B2GP-PLYP-D3(BJ)//ωB97X-D3(BJ) gives gaseous RuBr2(CO) (name: dibromo(carbonyl)ruthenium) (remark: not checked against measurements) an IP_vert of 9.03 eV, an EA (vertical) of 3.22 eV, an EA (adiabatic) of 3.41 eV and an anion vertical detachment energy of 3.47 eV.